r2SCAN with HSE06 band edges run on tetragonal Ag2GaBSe4 (space group I-4, tetragonal), substitutional silicon on the gallium site finished: zero-phonon line energy E_ZPL for capture of a hole by the defect with charge -1 = 1.34 eV, dFC (hole capture, initial charge state -1) = 0.52 eV, luminescence band maximum for radiative capture of a hole by the defect with charge -1 = 0.81 eV, 300 K emission peak width (FWHM) for capture of a VBM hole by the -1 charge state = 0.40 eV
DFT (r2SCAN) run on triclinic SrCaCu(PO4)2 (space group P-1, triclinic), (001) face, Sr termination above 2 O, from the bulk band edges finished: ionization energy = 5.44 eV
DFT (r2SCAN) run on orthorhombic SrMg3Si3 (strontium magnesium silicide) (space group Cmcm, orthorhombic), (110) face, Sr termination above Mg finished: E_surf = 0.97 J m-2
DFT (r2SCAN) run on kappa-Co3AlC (space group Pm-3m, cubic), (111) face, Co3Al termination above C finished: E_vac − EF = 4.64 eV
r2SCAN with HSE06 band edges run on monoclinic Ag6W3O8(TeO3)4 (space group C2/c, monoclinic), vacancy on the tellurium sublattice, at (0.23, 0.37, 0.65), Wyckoff 8f finished: zero-phonon line (ZPL) for electron capture at q = -3 = 2.47 eV, lattice reorganization energy λ (e⁻ capture, initial q = -3) = 0.97 eV, mean energy of the phonons coupled to electron capture by a center of charge -3 = 47 meV, classical energy barrier to non-radiative electron capture by the defect in charge state -3 = 0.59 eV, PL peak position for radiative electron capture by the -3 charge state = 1.51 eV, emission FWHM at room temperature for electron capture in charge state -3 = 0.59 eV
r2SCAN+U run on Ca0.25La0.75VO3 (space group Pnma), random alloy finished: atomic volume = 11.8 Å3/atom
r2SCAN with HSE06 band edges run on monoclinic BiCdS2Br (space group C2/m, monoclinic), vacancy on the bromine sublattice, growth conditions giving the lowest defect formation energy (remark: further charges may be stable) finished: formation energy with the Fermi level at midgap = 0.38 eV
DFT (r2SCAN) run on antiperovskite Mn3CuN, (110) face, a half layer of Mn termination above MnCuN finished: mean of the two principal surface stresses (tension positive) = 1.4 N/m
r2SCAN with HSE06 band edges run on RuTe2 (space group Pa-3), interstitial H, in the growth that favours it most finished: defect formation energy ΔHD,q (q = +1, EF = EV) = 0.28 eV, defect formation energy ΔHD,q (q = 0, EF = EV) = 1.01 eV
hybrid DFT (HSE06) run on Ag2GeS3 (space group Cmc21), (010) surface, ending in Ag2S over Ge, from the bulk band edges finished: ionization energy = 6.22 eV
DFT (r2SCAN) run on monoclinic Rb2ZrMo3O12 (rubidium zirconium molybdenum oxide) (space group C2/c, monoclinic), (100) face, O termination above O and Rb, from the bulk band edges finished: CBM depth below vacuum = 3.35 eV
hybrid DFT (HSE06) run on fluorite CaF2, pair made of substitutional oxygen on the fluorine site and a vacancy on the fluorine sublattice (remark: the host may rearrange around O_F–v_F(+2)) finished: magnetic moment (q = +2) = 0 Bohr magnetons
r2SCAN with HSE06 band edges run on thortveitite (Sc2Si2O7) (space group C2/m), Zr on Sc's site, in the growth that favours it most finished: defect formation energy ΔHD,q (q = +1, EF = EV) = -3.85 eV, defect formation energy ΔHD,q (q = 0, EF = EV) = 1.46 eV
DFT (r2SCAN) run on Mg3ZnIn2 (space group P4/mmm), (001) surface, ending in half a plane of Mg over In finished: shift of the outer Mg atoms toward the vacuum, relative to the slab midplane = -0.33 Å
hybrid DFT (HSE06) run on InGaZnO4 (space group P2/m), Sn on Ga's site next to a vacancy of In, an ordered alloy (remark: the host may rearrange around Sn_Ga–v_In(+1); Sn_Ga–v_In(-1) can rearrange into a lower defect; Sn_Ga–v_In can rearrange into a lower defect) finished: transition level (+1/-1) above Ev = 1.14 eV, transition level (+1/-1) below Ec = 1.85 eV
DFT (r2SCAN) run on PtB (space group I4/mmm), (112) surface, ending in B over 2 Pt finished: shift of the outer B atoms toward the vacuum, relative to the slab midplane = -0.37 Å